Formula & Method & Remark & log10 of the forward rate coefficient in s⁻¹ at 200 °C & log10 of the forward rate coefficient in s⁻¹ at 300 °C & log10 of the forward rate coefficient in s⁻¹ at 400 °C & log10 k$_b$ (s⁻¹ per site, unit coverages) at 300 °C & Reactive sticking coefficient at 300 °C (log10) \\
\hline
elementary step CH$_3$OH* + * → CH$_3$* + OH* on Al-terminated RuAl(100) & harmonic transition-state theory on r2SCAN+rVV10//rev-vdW-DF2 & the same calculation in rev-vdW-DF2 missed its lab check on barriers; a structure isn't fully relaxed & 6.3 & 7.7 & 8.8 & -7.1 & -1.5 \\